First-principles data

a-InGaZnO4 (low density, 5.53 g/cc), O atom (bonded to 1 In and 2 Ga; 3.04 Å from the defect) at an O vacancy holding two H (charge 0; as two H on metals; the missing O was bonded to 2 In and 2 Zn; nearest metals In at 2.0 Å, Zn at 2.2 Å, In at 2.3 Å, Zn at 2.5 Å and Zn at 3.5 Å) / r2SCAN (remark: not checked against measurements; a learned potential made the glass; with the core hole its sign may differ) / initial-state O 1s binding energy relative to the average for oxygen in the defect-free film: 0.44 eV / initial-state ΔBE(O 1s) vs. the same atom without the defect: -0.02 eV